Simulation summary

DFT-r2SCAN run on niobium diboride (P6/mmm, no. 191), interstitial O atom, most stable site, O next to 2 B (remark: the real crystal is probably full of vacancies, unlike this ideal one) finished: shortest oxygen-boron distance = 1.41 angstrom, distance from O to the nearest ideal B lattice site = 1.09 angstrom